{"formula": "two-atom system of uncharged Ti and W in free space", "case": "lowest electronic state found", "xc": "scalar-relativistic r²SCAN", "relative energy E_rel of the second-lowest vs. the lowest electronic configuration found at 2 Å [eV]": 0.46}
{"formula": "monoclinic hafnium dioxide", "sg": "P2_1/c, No. 14", "case": "substitutional Cu on the Hf site, charge -1, spin 1, about C1 symmetry, nucleus: Hf with 7 O at 2.04 to 2.24 Å, 3.08 Å from the atom with the most spin", "xc": "HSE06", "remark": "hardly checked against measurements for such a metal; the ground state is unsure; the isotropic part lacks core polarization", "¹⁷⁷Hf HFC principal value A_ii (lowest in magnitude) [MHz]": -5.05, "¹⁷⁷Hf principal hyperfine coupling constant (middle by magnitude) [MHz]": -5.86, "hafnium-177 hyperfine interaction tensor eigenvalue farthest from zero [MHz]": -6.04}
{"formula": "hafnon (hafnium(IV) silicate)", "case": "substitutional P on the O site", "xc": "r²SCAN with HSE06 band edges", "remark": "an unsure finite-size correction; the host's gap may be too narrow; this method missed its lab check", "(+3/+5) thermodynamic transition level above the valence band edge [eV]": 2.74, "(+3/+5) thermodynamic transition level below the conduction band edge [eV]": 4.50, "(+1/+3) thermodynamic transition level above the valence band edge [eV]": 2.79, "(+1/+3) thermodynamic transition level below the conduction band edge [eV]": 4.46}
{"formula": "the gas-phase dissociative ionization e⁻ + ZnClI → ZnI + Cl⁺ + 2 e⁻", "xc": "r²SCAN-D4//ωB97X-D3(BJ)", "remark": "not checked against measurements", "thermochemical threshold at 0 K [eV]": 17.32}
{"formula": "pristine C54 TiSi2(001)", "case": "W atom (in F4W; bonded to 4 F, and to 2 Si of the surface) of reacted WF6 (split into F4W (on Si and Ti), F (on Si and Ti) and F (on Ti)), coverage 0.64 per nm²", "xc": "RPBE ΔSCF on r²SCAN+rVV10 geometries", "remark": "its lab check passed, but had no case like this; the thin slab distorts; the surface is metastable, as it has a lower form; its calibration, in a metal, may not carry over; other products may be lower; less sure for a transition metal in a compound", "tungsten 4f7/2 electron binding energy below the Fermi level after calibration against a single experimental peak [eV]": 32.80}
{"formula": "B4C (tetraboron carbide)", "sg": "Cm, No. 8", "case": "Ti in an interstitial position", "xc": "r²SCAN with HSE06 band edges", "remark": "a lower state may be missing", "q_min (lowest stable charge state) [e]": -2}
{"formula": "gas-phase dissociative electron attachment e⁻ + AlH2(OMe) → AlH(OMe)⁻ + H", "xc": "CCSD(T)//ωB97X-D3(BJ)", "remark": "not checked against measurements", "thermochemical threshold at 0 K [eV]": 2.42}
{"formula": "gas-phase dissociation Mo(EtCp)(CO) → Mo(CO) + EtCp", "xc": "B2GP-PLYP-D3(BJ)//ωB97X-D3(BJ)", "remark": "not checked against measurements; spin-contaminated", "BDE at 0 K [eV]": 4.61}
{"formula": "zinc-blende gallium monoarsenide", "case": "substitutional Sb on the Ga site, neutral", "xc": "r2SCAN", "remark": "rough, as its electronic state depends on the k-points", "on-site spring constant k_min of antimony in the most compliant direction [eV/Å²]": 8.2, "intermediate principal value of the onsite force-constant tensor Φ_ii of the antimony atom [eV/Å²]": 8.4, "largest eigenvalue of the on-site force-constant matrix of Sb [eV/Å²]": 8.4}
{"formula": "amorphous SiCN:H with a hydrogen content of 39 at.% (simulation cell Si36N22C28H54)", "case": "reaction Si-CH3 + NH3 → Si-NH2 + CH4 of one molecule with one Si-CH3 bond, at one 1.87 Å bond picked as typical, with the attacked Si bonded to 1 N and 3 C, and the leaving C to 3 H and 1 Si at angles of 105°, 113° and 116° to the bond", "xc": "r²SCAN on r²SCAN+rVV10 geometries", "remark": "not checked against measurements; the glass is a bond-switching model", "encounter complex energy relative to the infinitely separated molecule and glass [eV]": 1.62}
{"formula": "Si (Fd-3m) with Al on 0.781% of the Si sites (3.9×10²⁰ cm⁻³)", "case": "periodic array of neutral dopants, at the undoped r2SCAN lattice", "xc": "r2SCAN", "remark": "not checked against measurements", "SOC-induced change in E_VBM − E_F (undoped host, rigid-band approximation, same hole concentration) [eV]": 0.015}
{"formula": "CaAuIn", "sg": "Pnma, No. 62", "case": "r2SCAN structure, axes b < a < c", "xc": "r²SCAN + spin-orbit coupling + Boltzmann transport with a constant relaxation time", "remark": "the same calculation in r2SCAN missed its lab check on Hall coefficients for a constant mean free path", "low-field ordinary Hall constant at 295 K for a field applied along the a direction (positive if hole-like) [×10⁻¹⁰ m³/C]": 2.79, "low-field Hall coefficient R_0 for H ∥ b at T = 295 K [×10⁻¹⁰ m³/C]": -9.20, "weak-field ordinary Hall constant at 295 K for a c-axis field (positive if hole-like) [×10⁻¹⁰ m³/C]": -5.01, "direction-averaged ordinary low-field Hall coefficient R_H at 295 K (negative for electrons) [×10⁻¹⁰ m³/C]": -3.81}
{"formula": "CHOH* dissociation to CH* and OH* on the mixed Ni/Si termination of NiSi(010) (b < a < c setting)", "xc": "RPBE//rev-vdW-DF2", "remark": "not checked against measurements", "Δ_rE for separately adsorbed species [eV]": -1.36}
{"formula": "clean stepped Si(001)-2×1 with rebonded SB steps", "case": "reaction SiH2Cl2(g) → SiHCl2* + H* (dissociative adsorption) at two neighbouring rebonded atoms at a step's foot (bare Si and bare Si), 4.73 nm² cell", "xc": "transition-state theory on rev-vdW-DF2//r²SCAN+rVV10", "remark": "r2SCAN+rVV10 missed its lab check on barriers; the steps were kept buckled, though a level form with spins is lower in some methods", "log10 of the rate coefficient in s⁻¹ for crossing the barrier out of the adsorbed state at 800 °C": 11.1, "log10 of the rate coefficient in s⁻¹ for crossing the barrier out of the adsorbed state at 1000 °C": 11.2}
{"formula": "BeSe (beryllium selenide)", "sg": "F-43m, No. 216", "case": "slip by 1/2[1-10] on (111), in the glide set", "xc": "r2SCAN", "magnitude of the slip vector [Å]": 3.651}
{"formula": "tetragonal (P42/nmc) Hf0.5Zr0.5O2 doped with 6.25 at.% Ti (cation basis)", "case": "clamped to the polar phase's (001) plane at +1% biaxial strain, in its own lowest orientation, one quasi-random Hf15Zr15Ti2O64 cell", "xc": "r²SCAN+rVV10", "remark": "the tetragonal cell is distorted, and is tetragonal only on average", "effective number of nearest neighbors of Ti": 4.5, "average bond length of Ti [Å]": 1.896, "effective number of nearest neighbors of Hf": 6.1, "average bond length of Hf [Å]": 2.113, "effective number of nearest neighbors of Zr": 6.4, "average bond length of Zr [Å]": 2.140}